Calculated properties

* Cd3HgSe3Te [P3m1], neutral Cd vacancy (site 2 of 3), 32-atom cell, from the pure elements: DFT (r2SCAN) (remark: doubtful) defect formation energy 3.05 eV
* AuCu3-type UPb3 (111) surface [Pm-3m], 10.9 Å film: optPBE-vdW (remark: not the ground state; doubtful: the cell isn't fully relaxed) magnetic moment per atom 0.68 Bohr magnetons per atom
* YZr5In6 [Immm]: DFT (PBEsol) B_0 95 GPa
* Zn2MnPN4 [Fmm2]: PBEsol+DMFT maximum long-time d-shell magnetic moment in the paramagnetic phase 3.956 Bohr magnetons, largest instantaneous d-shell magnetic moment 4.060 Bohr magnetons
* PtAu [P4/nmm]: r2SCAN+D3(BJ)-ATM density of electronic states g(E) within roughly 0.4 eV on either side of the Fermi level 0.797 states/eV per atom
* dirubidium manganese tetrafluoride (Rb2MnF4) [C2/m], substitutional Ni on the Mn site, 1 in 4: DFT (PBEsol) (remark: doubtful: it relaxed to a cell whose proportions differ from the given one's by over 8%) substitutional energy 1.64 eV
* GaAlTeS [P3m1]: r2SCAN+D3(BJ) unit cell dimension a 3.839 Å, unit-cell edge length c 8.156 Å
* cattierite (cobalt disulphide): hybrid DFT (HSE06) magnetic moment per atom 0.33 Bohr magnetons per atom [experimental value: saturation moment per atom 0.3 μB (pyrite)]
* Ag4Zn5Al (110) surface [P4/mmm], 3.9 Å film: DFT-LDA (remark: doubtful: it includes the strain energy of another functional's geometry) γ_surf 1.20 J m⁻²
* Zr4Ti3N7 [P-1], Bi substituting for Ti (site 2 of 2), 1 in 6: DFT (r2SCAN) substitutional energy 8.04 eV
* TaPd2Cu [P4/mmm], (110) surface, 6.0 Å film: r2SCAN+SOC calculated E_gap 0.00 eV
* Ti2PdSi2 [C2/m], substitutional As on the Si site (next to 3 Pd, 1 Si and 5 Ti), 1 in 12: SG4 substitutional energy 0.60 eV
* Pd3In2As [Cmc21], (010) surface, 10.2 Å film: DFT (r2SCAN) (remark: doubtful: it includes the strain energy of another functional's geometry) γ_surf 0.95 J m⁻²
* dinickel boride (Ni2B) [Pnma], (001) face, 9.3 Å film: r2SCAN+rVV10 electron work function 4.95 eV
* Fe2CoNi9 [P4/mmm], substitutional Mn on the Co site, 1 in 4: r2SCAN+rVV10 substitutional energy -1.07 eV
* Cu4ZnHgGe2Se6Te2 [Amm2]: DFT (PBEsol) average volume per atom 23.5 Å3/atom
* Hf2Zr4CN5 [Pmmm], substitutional As on the N site (site 1 of 3), 1 in 20: hybrid DFT (HSE06) substitutional energy 4.58 eV
* CrNi4 (100) surface [I4/m], 8.3 Å film: DFT (PBEsol) (remark: doubtful) density of electronic states g(E) within roughly 0.2 eV on either side of the Fermi level 1.412 states/eV per atom
* Mn3N [P-6m2], (11-20) surface, 6.4 Å film: hybrid DFT (HSE06) (remark: doubtful: the result may owe much to the strain of another method's geometry) electron work function 3.59 eV
* Ag2RhI6 [R-3]: DFT-LDA calculated E_gap 0.00 eV
* CuAl2-type iron distannide, substitutional Ti on the Fe site, 12.5% Ti: DFT-LDA (remark: not the ground state) density of electronic states g(E) within roughly 0.4 eV on either side of the Fermi level 0.723 states/eV per atom, spin polarization ratio near the Fermi energy -34.36 %, net spin magnetisation per cell 8.72 Bohr magnetons, maximum local spin moment 1.658 Bohr magnetons
* YSc2InN4 [C2/m], substitutional Ti on the Y site, 1 in 4: DFT (r2SCAN) unit cell dimension a 10.30 Å, cell length b 4.604 Å, unit-cell edge length c 9.188 Å, average bond length at the dopant site (6 nearest neighbors) 2.184 Å, per-atom volume change ΔV/V_0 -2.957 %
* Ba2Ge6Te7Se [Cm]: DFT (PBEsol) reciprocal of the direction-averaged inverse hole effective mass 0.195 m₀
* ordered Zn0.5Cd0.5As2 [F222]: DFT (PBEsol) average volume per atom 22.7 Å3/atom
* Ba3SrSnS5 [Cm]: DFT-LDA (remark: doubtful) reciprocal of the direction-averaged inverse hole effective mass 0.428 m₀
* zirconium ruthenium phosphide (ZrRuP) [P31m], neutral Zr vacancy defect, 27-atom cell: DFT (r2SCAN) average outward relaxation of the first-neighbor shell around the defect -0.023 Å, greatest distance moved by any host atom 0.388 Å
* CuCo2Ge2 [P2/c]: DFT (r2SCAN) unit cell dimension a 3.829 Å, cell length b 6.628 Å, unit-cell edge length c 4.958 Å
* Hg2Zn2SeTe3 [P3m1], (11-20) surface, 6.6 Å film: hybrid DFT (HSE06) E_vac − E_VBM 5.88 eV
* SrZn2Al5 [Immm]: hybrid DFT (HSE06) (remark: doubtful: it includes the strain energy of another functional's geometry) formation energy from the elements -0.14 eV per atom
* Co4Ni5 (100) surface [I4/mmm], 11.0 Å film: DFT (PBEsol) electron work function 4.67 eV
* Nb3C2 [R-3c], neutral native Nb interstitial, 40-atom cell, C-rich: hybrid DFT (HSE06) (remark: doubtful: it includes the strain energy of another functional's geometry) defect formation energy 7.05 eV
* Mg3La4Sc (110) surface [P4/mmm], 13.7 Å film: r2SCAN+D3(BJ)-ATM density of electronic states g(E) within roughly 0.2 eV on either side of the Fermi level 1.238 states/eV per atom